Simulation summary

HSE12s run on trigonal Hf1 N2 Ta1 [P-3m1, #164] finished: density of states within about 0.2 eV of the Fermi level = 0.338 states/eV per atom, mean Fermi velocity = 5.767 10⁵ m/s